{"formula": "double perovskite Cs2AgAuCl6", "sg": "I4/mmm, No. 139", "xc": "PBEsol", "theoretical band gap [eV]": 0.49}
{"formula": "tetragonal CsAuBr3 perovskite", "sg": "I4/mmm, No. 139", "case": "-0.8% biaxial strain in the (001) plane", "measured": "unstrained CsAuBr3 (I4/mmm): band gap 1.6 eV", "xc": "HSE06@PBE", "theoretical minimum direct band gap [eV]": 0.985}
{"formula": "Co3Pt4Cu5", "sg": "P3m1", "xc": "SevenNet-0 (machine-learned potential)", "lowest zone-center optical phonon frequency (negative if imaginary) [1/cm]": 12.33}
{"formula": "trigonal Mg2CdZnO4", "sg": "P3m1, No. 156", "case": "+1.2% biaxial strain in the (0001) plane", "xc": "PBEsol", "remark": "without LO-TO splitting", "top zone-centre optical mode [1/cm]": 598}
{"formula": "tetragonal VNbO5", "sg": "P4/nmm, No. 129", "case": "+0.75% uniaxial strain along [100]", "xc": "PET-OMAD-S+D3(BJ) (machine-learned potential)", "volume per atom [A^3/atom]": 12.8}
{"formula": "orthorhombic Ga3B3N4As2", "sg": "Amm2, No. 38", "xc": "SCAN+rVV10", "volume per atom [A^3/atom]": 14.0}
{"formula": "NiAgB2F8", "sg": "P-3m1", "xc": "PBEsol", "formation enthalpy [eV/atom]": -2.12}
{"formula": "β-Ga2Se3", "sg": "Cc", "case": "+0.5% uniaxial strain along [010]", "measured": "unstrained Ga2Se3 (β, Cc): band gap 1.98 eV (300 K, electrical)", "xc": "r²SCAN", "theoretical minimum direct band gap [eV]": 1.600}